Calculated properties

| compound | symmetry | functional | result |
|---|---|---|---|
| CaHfS6Sc2 | R3, no. 146 | r²SCAN | mean Bader basin volume (Ca) 13.5 Å³; mean Bader basin volume (Sc) 10.3 Å³; mean Bader basin volume (Hf) 12.5 Å³; mean Bader basin volume (S) 29.3 Å³ |
| C13H14CuN4O2S | P-1 | r2SCAN+rVV10 | mean Bader basin volume (Cu) 13.5 Å³; mean Bader basin volume (C) 9.4 Å³; mean Bader basin volume (O) 15.6 Å³; mean Bader basin volume (N) 12.3 Å³; mean Bader basin volume (H) 6.0 Å³; mean Bader basin volume (S) 30.2 Å³ |
| Hf2NiPdSn2 | Pm | r²SCAN | mean Bader basin volume (Hf) 15.3 Å³; mean Bader basin volume (Ni) 17.6 Å³; mean Bader basin volume (Pd) 22.6 Å³; mean Bader basin volume (Sn) 24.3 Å³ |
| Al3Dy2Si2 | C2/m, no. 12 | r²SCAN | mean Bader basin volume (Dy) 16.9 Å³; mean Bader basin volume (Al) 16.2 Å³; mean Bader basin volume (Si) 24.9 Å³ |
| C5H12N2O | C2/c, no. 15 | r2SCAN+rVV10 | mean Bader basin volume (C) 7.7 Å³; mean Bader basin volume (H) 6.0 Å³; mean Bader basin volume (O) 16.5 Å³; mean Bader basin volume (N) 11.1 Å³ |
| C16H20CuN4O6 | P-1, no. 2 | r2SCAN+rVV10 | mean Bader basin volume (N) 11.5 Å³; mean Bader basin volume (H) 5.2 Å³; mean Bader basin volume (Cu) 12.1 Å³; mean Bader basin volume (C) 9.3 Å³; mean Bader basin volume (O) 17.0 Å³ |
| Al3Br12Nd | P3_121, no. 152 | r2SCAN+rVV10 | mean Bader basin volume (Nd) 19.1 Å³; mean Bader basin volume (Al) 5.3 Å³; mean Bader basin volume (Br) 41.0 Å³ |
| Cr6O11 | P-1, no. 2 | r2SCAN+U | mean Bader basin volume (Cr) 7.1 Å³; mean Bader basin volume (O) 11.0 Å³ |
| C10H18N2O2 | P-1, no. 2 | r2SCAN+rVV10 | mean Bader basin volume (C) 8.1 Å³; mean Bader basin volume (H) 6.4 Å³; mean Bader basin volume (O) 16.5 Å³; mean Bader basin volume (N) 13.5 Å³ |
| Al5Fe6W | Cmmm, no. 65 | r²SCAN | mean Bader basin volume (W) 15.8 Å³; mean Bader basin volume (Fe) 16.7 Å³; mean Bader basin volume (Al) 6.1 Å³ |
| FrSnSe2S | P-1 | r2SCAN+rVV10 | mean Bader basin volume (Fr) 42.5 Å³; mean Bader basin volume (Sn) 18.1 Å³; mean Bader basin volume (Se) 35.6 Å³; mean Bader basin volume (S) 32.1 Å³ |
| ZnGa6Al | Amm2 | r²SCAN | mean Bader basin volume (Zn) 16.5 Å³; mean Bader basin volume (Ga) 18.4 Å³; mean Bader basin volume (Al) 13.7 Å³ |
| Br9Rb3Ru2 | P6_3/mmc, no. 194 | r2SCAN+rVV10 | mean Bader basin volume (Rb) 27.8 Å³; mean Bader basin volume (Ru) 14.1 Å³; mean Bader basin volume (Br) 33.7 Å³ |
| I4In2NaTl | P2/m, no. 10 | r2SCAN+rVV10 | mean Bader basin volume (Na) 10.9 Å³; mean Bader basin volume (Tl) 32.5 Å³; mean Bader basin volume (In) 32.4 Å³; mean Bader basin volume (I) 51.8 Å³ |
| dehydrated natrolite (Al2Na2O10Si3) | C2, no. 5 | r²SCAN | mean Bader basin volume (Na) 9.8 Å³; mean Bader basin volume (Al) 3.5 Å³; mean Bader basin volume (Si) 2.8 Å³; mean Bader basin volume (O) 17.7 Å³ |
| CaY2MgO | P4/mmm | r²SCAN | mean Bader basin volume (Ca) 15.4 Å³; mean Bader basin volume (Y) 25.1 Å³; mean Bader basin volume (Mg) 35.5 Å³; mean Bader basin volume (O) 14.8 Å³ |
| BPd6 | C2/c, no. 15 | r²SCAN | mean Bader basin volume (Pd) 15.5 Å³; mean Bader basin volume (B) 5.3 Å³ |
| Cu8NO11 | Fmm2, no. 42 | r²SCAN | mean Bader basin volume (Cu) 9.9 Å³; mean Bader basin volume (N) 5.7 Å³; mean Bader basin volume (O) 11.4 Å³ |
| Sr(OH)Br·4H2O | P-1 | r2SCAN+rVV10 | mean Bader basin volume (Sr) 16.5 Å³; mean Bader basin volume (O) 16.4 Å³; mean Bader basin volume (H) 2.1 Å³; mean Bader basin volume (Br) 40.4 Å³ |
| NaNiPu2S4 | Cmcm, no. 63 | r²SCAN | mean Bader basin volume (Na) 10.7 Å³; mean Bader basin volume (Ni) 13.2 Å³; mean Bader basin volume (Pu) 19.8 Å³; mean Bader basin volume (S) 28.8 Å³ |
| BiBrCdSe2 | C2/m, no. 12 | r2SCAN+rVV10 | mean Bader basin volume (Bi) 24.8 Å³; mean Bader basin volume (Cd) 17.6 Å³; mean Bader basin volume (Se) 29.6 Å³; mean Bader basin volume (Br) 34.5 Å³ |
| AgCaF6Sc | P4_2nm, no. 102 | r²SCAN | mean Bader basin volume (Ag) 20.3 Å³; mean Bader basin volume (Ca) 12.1 Å³; mean Bader basin volume (Sc) 8.2 Å³; mean Bader basin volume (F) 16.3 Å³ |
| LiO6Si2V | C2/c, no. 15 | r2SCAN+U | mean Bader basin volume (Li) 3.4 Å³; mean Bader basin volume (V) 7.9 Å³; mean Bader basin volume (Si) 2.7 Å³; mean Bader basin volume (O) 14.5 Å³ |
| Br6CaPuRb | P-31c, no. 163 | r2SCAN+U | mean Bader basin volume (Rb) 30.8 Å³; mean Bader basin volume (Ca) 13.9 Å³; mean Bader basin volume (Pu) 21.6 Å³; mean Bader basin volume (Br) 44.7 Å³ |
| RuSb2Zr5 | I4/mcm, no. 140 | r²SCAN | mean Bader basin volume (Zr) 17.3 Å³; mean Bader basin volume (Ru) 24.4 Å³; mean Bader basin volume (Sb) 31.5 Å³ |
| CdCl5Cs3 | I4/mcm, no. 140 | r2SCAN+rVV10 | mean Bader basin volume (Cs) 37.5 Å³; mean Bader basin volume (Cd) 19.6 Å³; mean Bader basin volume (Cl) 35.5 Å³ |
| Cu2Sb-type AlGeMn | - | r²SCAN | mean Bader basin volume (Mn) 12.8 Å³; mean Bader basin volume (Al) 8.4 Å³; mean Bader basin volume (Ge) 23.3 Å³ |
| CaGa2PdSi | Cmcm, no. 63 | r²SCAN | mean Bader basin volume (Ca) 13.8 Å³; mean Bader basin volume (Pd) 22.9 Å³; mean Bader basin volume (Ga) 17.1 Å³; mean Bader basin volume (Si) 21.4 Å³ |
| CaGePt | P2_1/c, no. 14 | r²SCAN | mean Bader basin volume (Ca) 13.8 Å³; mean Bader basin volume (Pt) 27.8 Å³; mean Bader basin volume (Ge) 20.7 Å³ |
| HfPdPt | I4mm, no. 107 | r²SCAN | mean Bader basin volume (Hf) 12.3 Å³; mean Bader basin volume (Pd) 17.9 Å³; mean Bader basin volume (Pt) 20.8 Å³ |
| CuTe5Y6 | C2/m, no. 12 | r2SCAN+rVV10 | mean Bader basin volume (Y) 17.2 Å³; mean Bader basin volume (Cu) 33.9 Å³; mean Bader basin volume (Te) 40.8 Å³ |
| Ti6ON2 | P-31m | r²SCAN | mean Bader basin volume (Ti) 12.9 Å³; mean Bader basin volume (O) 10.1 Å³; mean Bader basin volume (N) 11.4 Å³ |